PET-MAD-S 1.6 (machine-learned potential) run on CsAuF6 in R-3 finished: ΔEf = -1.73 eV/atom
HSE06 run on Co₇Cu in P-6m2 (remark: doubtful: the cell isn't fully relaxed) finished: ΔEf = -0.02 eV/atom
HSE06 run on CoFeNi₄Pt₄ in P4mm finished: ΔEf = -0.34 eV/atom
GGA-PBEsol run on NbNi₂ in Immm finished: ΔEf = -0.26 eV/atom
r²SCAN run on Co₅MoPtTa in P4/mmm finished: ΔEf = -0.06 eV/atom
GGA-PBEsol run on FeOsP₂ in P2₁/m finished: ΔEf = -0.51 eV/atom
PET-OMat-S (machine-learned potential) run on MoPtCo6 in P4/mmm finished: ΔEf = 0.02 eV/atom
LDA run on Au₂Co₇ in P-31m finished: ΔEf = 0.20 eV/atom
GGA-PBEsol run on AsBa₂BiCu in Cmc2₁ finished: ΔEf = -0.73 eV/atom
HSE06+D3(BJ) run on C30H20OS in P-1 (remark: doubtful: it includes the strain energy of another functional's geometry) finished: ΔEf = 0.01 eV/atom
MACE-MPA-0 (machine-learned potential) run on BaO₈Sb₂Sn in C2/m finished: ΔEf = -1.77 eV/atom
SevenNet-0 (machine-learned potential) run on FeLuMo in Imma finished: ΔEf = -0.12 eV/atom